Calculations on Sn2In2Cu (C2/c) with MACE-MPA-0 (machine-learned potential) yield a formation energy from the elements of 0.01 eV per atom.
With revTPSS, we obtain for ordered In1.5Al0.5O3 (R3) (remark: doubtful: it includes the strain energy of another functional's geometry) a formation energy from the elements of -1.92 eV per atom.